Calculated properties

A Ga atom (bonded to 4 O at 1.82 to 1.86 Å) (the lower in coupling of 2 such) in Ga<sub>2</sub>O<sub>3</sub> in the amorphous phase (melt-quench model no. 8, without defects) was studied in r2SCAN with semicore states (remark: such values missed their lab check; a learned potential made the glass), where its ⁷¹Ga quadrupole coupling C_Q (eQV_zz/h) equals -14.8 MHz. A Ga atom (with a share of the trapped electrons; neighbours O at 1.84, 1.92 and 2.01 Å; nearest metal In at 2.61 Å; 2.63 Å from the defect) at interstitial H (charge -1; as a hydroxyl; nearest metals Ga at 2.5 Å, Ga at 2.6 Å, In at 2.8 Å, Ga at 2.8 Å and Ga at 3.6 Å) in a-InGaZnO (In:Ga:Zn = 1:4:1) was studied in LAK on r2SCAN geometries (remark: such values missed their lab check; a learned potential made the glass; metals trap two of the electrons, and in HSE06 such forms are almost never as stable as charge +1), where its ⁷¹Ga quadrupole coupling C_Q (eQV_zz/h) equals -25.1 MHz and its asymmetry η<sub>Q</sub> of the quadrupole coupling tensor equals 0.67. A Ga atom (bonded to 5 O and 1 H; to 5 O without the defect; 1.95 Å from the defect) at interstitial H (charge -1; as H on metal; nearest metals Ga at 1.6 Å, Ga at 2.0 Å, Ga at 2.9 Å, Ga at 3.0 Å and In at 3.1 Å) in amorphous In-Ga-O with In:Ga = 1:2 was studied in LAK on r2SCAN geometries (remark: such values missed their lab check; a learned potential made the glass; usually not the lowest form at this charge), where its ⁷¹Ga quadrupole coupling C_Q (eQV_zz/h) equals -18.3 MHz. A Ga atom (bonded to 4 O; 3.59 Å from the defect) at interstitial H (charge -1; as H on metal; nearest metals Ga at 1.5 Å, Zn at 2.2 Å, Ga at 2.7 Å, Ga at 3.0 Å and Ga at 3.3 Å) in amorphous Ga-Zn-O with Ga:Zn = 5:1 was studied in r2SCAN meta-GGA (remark: such values missed their lab check; a learned potential made the glass; usually not the lowest form at this charge; includes a lasting rearrangement of the glass), where its ⁷¹Ga quadrupole coupling C_Q (eQV_zz/h) equals -19.7 MHz and its asymmetry η<sub>Q</sub> of the quadrupole coupling tensor equals 0.69.